- chalcopyrite silver gallium telluride, aluminum atom occupying a silver lattice site, on 1 of 8 sublattice sites: r²SCAN+rVV10 (remark: doubtful) substitution energy E_sub 1.32 eV
- monoclinic RhPt2Sn4 in C2/m: r2SCAN (remark: doubtful: the k-mesh, or the interpolation on it, may be too coarse) lattice parameter a 7.322 angstrom, cell length b 4.240 angstrom
- orthorhombic FeCo2B(010) surface in Pnma, 6.5 Å slab: PBEsol+DMFT maximum dynamically screened moment of a d shell in the paramagnetic state 1.890 μB, largest instantaneous d-shell magnetic moment 2.387 μB
- MgYAg in P-62m: WC average DOS within approximately ±0.4 eV of the Fermi level 0.865 states/eV per atom
- tetragonal Al3PAs2(100) surface in I-4m2, 4.0 Å slab: HSE12 theoretical band-gap energy 2.92 eV
- tetragonal Y4Ru3Rh in P4/mmm, neutral ruthenium vacancy (site 1 of 3), 32-atom supercell: PBEsol average DOS within approximately ±0.4 eV of the Fermi level 0.727 states/eV per atom
- tetragonal CeRuSi3(100) surface in I4mm, 4.1 Å slab: r²SCAN+SOC (remark: doubtful: it includes the strain energy of another functional's geometry) E_surf 1.53 J/m²
- hexagonal Ru2B3 in P63/mmc, chromium atom occupying a ruthenium lattice site, on 1 of 16 sublattice sites: HSE06 average DOS within approximately ±0.4 eV of the Fermi level 0.171 states/eV per atom
- rhombohedral CdHgZn2Te4 in R3m, magnesium atom occupying a zinc lattice site (site 2 of 2), on 1 of 8 sublattice sites: HSE06 substitution energy E_sub -0.85 eV
- Ba4InO, (001) slab, thickness ≈ 9 Å, indices referred to the ordered cell, Sr substituted for the outermost Ba: PBEsol average DOS within approximately ±0.2 eV of the Fermi level 1.008 states/eV per atom
- ScBr2I in C2/m, Y substituting for Sc, 1 in 8: HSE06+D3(BJ) theoretical widest band gap in the vicinity of the Fermi level 3.474 eV, theoretical HOMO-LUMO gap 3.474 eV
- rhombohedral Ti2CSb(11-20) surface in R-3m, 8.0 Å slab: r2SCAN average nearest-neighbour interatomic distance 2.285 angstrom, separation of the film's two opposite outermost atomic planes 7.177 angstrom, shortest interatomic distance 2.025 angstrom
- tetragonal Zr2Pd2Ag2InAl in P-4m2, neutral silver vacancy, 32-atom supercell: r²SCAN+SOC average DOS within approximately ±0.4 eV of the Fermi level 0.443 states/eV per atom
- trigonal Mg4Au2Ag3 in P-3m1, neutral gold vacancy, 36-atom supercell: r2SCAN (remark: doubtful: the result may have an error that comes from the set-up or the analysis) avg. 1NN radial relaxation around the defect (+ outward, − inward) -0.024 angstrom
- L12 Pd3Fe in Pm-3m: PET-OMat-S (machine-learned potential) cell volume per atom 14.7 Å^3/atom
- tetragonal Pt8In(100) surface in I4/mmm, 16.8 Å slab: HSE06 theoretical band-gap energy 0.00 eV
- monoclinic CaAl2SiO6 in Cc, zinc atom occupying an aluminum lattice site (4-fold site), on 1 of 8 sublattice sites: PBEsol theoretical widest band gap in the vicinity of the Fermi level 4.036 eV, theoretical HOMO-LUMO gap 0.121 eV
- orthorhombic Hf2TiRh2NiAl3 in Amm2, lead atom occupying an aluminum lattice site (10-fold site), on 1 of 9 sublattice sites: r2SCAN lattice parameter a 3.221 angstrom, cell length b 12.45 angstrom, lattice constant c 7.217 angstrom, ⟨d_NN⟩ (dopant site, 2-fold coordination) 2.590 angstrom, per-atom volume change ΔV/V_0 1.901 %
- magnesium metasilicate post-perovskite in Cmcm, carbon atom occupying an oxygen lattice site (site 2 of 2), on 1 of 36 sublattice sites: r2SCAN substitution energy E_sub 8.44 eV
- cubic Rb3OI in Pm-3m, selenium atom occupying an iodine lattice site, on 1 of 8 sublattice sites: r²SCAN+D4 substitution energy E_sub 0.91 eV
- tetragonal LiGaS2 (lithium thiogallate) in I-42d: PET-MAD-S 1.6 (machine-learned potential) formation energy -1.22 eV atom⁻¹
- Pb2Sn4Se5Te in P3m1, neutral Pb interstitial, 36-atom cell, from the pure elements: r²SCAN-L (remark: doubtful: it includes the strain energy of another functional's geometry) energy of formation 1.84 eV
- TiNbNi2Si4 in P4mm, neutral Ni vacancy, 32-atom cell: PBEsol average DOS within approximately ±0.4 eV of the Fermi level 0.587 states/eV per atom, spin polarization around the Fermi energy -0.40 %, total spin moment per cell 0.389 μB, largest local spin magnetic moment μ_spin 0.073 μB
- Zr3AlC2 MAX phase in P63/mmc: LDA average DOS within approximately ±0.4 eV of the Fermi level 0.329 states/eV per atom